At the r²SCAN+rVV10, corrected for spin-orbit coupling level, K3Cu3Th2S7 (Cmcm, #63) shows a formation energy from the elements of -1.53 eV/atom.